Calculated properties

luzonite Ga₀.₇₅Al₀.₂₅As (P4̄3m), K substituting for Ga, an ordered alloy
functional: r2SCAN meta-GGA
dNN(K–As) at q = 0: 2.87 Å
displacement of K from the lattice site in charge state 0: 0.88 Å
dNN(K–As) at q = -1: 2.85 Å
displacement of K from the lattice site in charge state -1: 0.96 Å
dNN(K–As) at q = -2: 2.89 Å
displacement of K from the lattice site in charge state -2: 0.87 Å